Computed values

L12 PtMn$_{3}$ (Pm$\bar{3}$m), [110] axis strained uniaxially by -1.2% by r²SCAN → density of states N(E) averaged over approximately E$_{F}$ ± 0.2 eV 0.687 states/eV per atom, average v$_{F}$ 3.497 10⁵ m/s, spin polarization ratio near the Fermi energy -55.49 %, largest atomic spin magnetic moment 4.066 μB, elastic strain energy -0.231 meV/atom, stress along the uniaxial loading direction (positive for tension) -0.437 GPa; vs lab value: unstrained PtMn3 (Cu3Au type, Pm-3m): ordered moment 3 μB (for Mn, 77 K, atomically ordered)
tetragonal Mo$_{5}$Lu (P4/mmm) by PBEsol → density of states N(E) averaged over approximately E$_{F}$ ± 0.2 eV 0.744 states/eV per atom
CaLa2Ir (R3m), at 2 GPa by AM05 → density of states N(E) averaged over approximately E$_{F}$ ± 0.2 eV 1.082 states/eV per atom, average v$_{F}$ 2.855 10⁵ m/s
orthorhombic Al$_{2}$In$_{2}$N$_{3}$As (Pmm2) by HSE03 → density of states N(E) averaged over approximately E$_{F}$ ± 0.2 eV 0.098 states/eV per atom